Simulation summary

r2SCAN+D3(BJ) predicts that MoLa6O12 (R-3, #148) (remark: doubtful) has an effective mass of electrons of 5.57 m0.

vdW-DF predicts that Mg5TeSe4 (Immm, #71) ((100)-plane biaxial strain: +2%) (remark: doubtful) has an effective mass of electrons of 0.29 m0.

r2SCAN+D3(BJ)-ATM predicts that C3H5N9 (P-1, #2) ((001)-plane biaxial strain: +1.5%) has an effective mass of electrons of 2.44 m0.

r2SCAN+rVV10 gives N (P63/mmc, #194) (under an applied pressure of 1.5 GPa) an effective mass of electrons of 1.44 m0.

AM05 predicts that Sr10N4SeS3 (P1, #1) ((010)-plane biaxial strain: -1%) has an effective mass of electrons of 0.28 m0.

PBEsol+D3(BJ) gives 2H-GaCuO2 (uniaxial [0001] strain of -1%) an effective mass of electrons of 0.48 m0.

hybrid DFT (HSE06) gives Bi2Au3KRb2 (R-3m, #166) (under +1.5% shear between [0001] and [11-20]) an effective mass of electrons of 0.38 m0.

DFT (PBEsol) gives Rb2HCl (P4/mmm, #123) an effective mass of electrons of 0.55 m0.

r2SCAN-L predicts that GeZrO3 (R3m, #160) (remark: doubtful) has an effective mass of electrons of 1.16 m0.

HSE06+D3 gives Al2In2STe3 (P3m1, #156) an effective mass of electrons of 0.22 m0.

hybrid DFT (HSE06) gives AgLiC2 (P-6m2, #187) ((0001)-plane biaxial strain: +1.5%) an effective mass of electrons of 0.36 m0.

DFT (r2SCAN) predicts that Mg2RbCsSbP (P-3m1, #164) has an effective mass of electrons of 0.20 m0.

DFT (PBEsol) predicts that Cd6S2SeTe3 (Cm, #8) has an effective mass of electrons of 0.05 m0.

Measurements on PbS (Fm-3m) find an electron mass of 0.1 m_e. r2SCAN-L predicts that PbS (P63mc, #186) has an effective mass of electrons of 0.22 m0.

HLE16 predicts that ZnCaPbS3 (Cmcm, #63) has an effective mass of electrons of 0.66 m0.

HLE17 gives AlKSe2 (I4/mcm, #140) ((001)-plane biaxial strain: +2.4%) an effective mass of electrons of 0.30 m0.

r2SCAN-L predicts that anticotunnite Li2O (remark: doubtful: the differences between the cells may be largely numerical noise or rounding) has an effective mass of electrons of 0.82 m0.

rVV10 predicts that C18H14O2Se2 (P-1) (+1.5% biaxial strain in the (010) plane, other dimensions held) (remark: doubtful) has an effective mass of electrons of 1.18 m0.

HSE06+D3(BJ) predicts that Au2TeBr6 (R-3, #148) has an effective mass of electrons of 0.44 m0.

When unstrained ZnO (hexagonal (C6v), P63mc) is measured, the electron mass is 0.28 m_e (single crystal). DFT (r2SCAN) gives ZnO (P3m1, #156) (uniaxial [11-20] strain of -1.2%) an effective mass of electrons of 0.18 m0.

TPSS predicts that HfZnCuLiS4 (P222, #16) (uniaxial [010] strain of -2%) has an effective mass of electrons of 0.51 m0.

DFT (r2SCAN) gives α-cristobalite GeO2 an effective mass of electrons of 0.45 m0.

DFT (r2SCAN) gives Mg2Zn3S4Se (I-4m2, #119) an effective mass of electrons of 0.22 m0.

rev-vdW-DF2 gives C10H8Br2Cl2P2Pt (P-1, #2) an effective mass of electrons of 1.11 m0.

DFT (LDA) predicts that Ta2Li2SeS3 (P3m1, #156) has an effective mass of electrons of 0.45 m0.

SCAN gives CrP2 (P-6m2) (remark: doubtful: the gap is so narrow that the bands may be inverted) an effective mass of electrons of 0.57 m0.

HSE03 gives C6H7NO3 (P21/m, #11) (under an applied pressure of 3 GPa) an effective mass of electrons of 2.40 m0.

DFT (PBEsol) predicts that MgPb3TeS2Se (P1) (at 1.5 GPa) (remark: doubtful: the gap is so narrow that the bands may be inverted) has an effective mass of electrons of 0.22 m0.

DFT (r2SCAN) predicts that Ag4SiGeS6 (P1, #1) (uniaxial [100] strain of +1%) has an effective mass of electrons of 0.21 m0.

r2SCAN+D3(BJ) predicts that Sn3MgO4 (P4mm, #99) (under an applied pressure of 1 GPa) has an effective mass of electrons of 0.42 m0.

rev-vdW-DF2 gives GaS (R-3m, #166) (under an applied pressure of 1 GPa) an effective mass of electrons of 0.18 m0.

MS-PBEl gives Nb2Co2SiGe (P-4m2) (-1.2% uniaxial strain along [001]) an effective mass of electrons of 0.23 m0.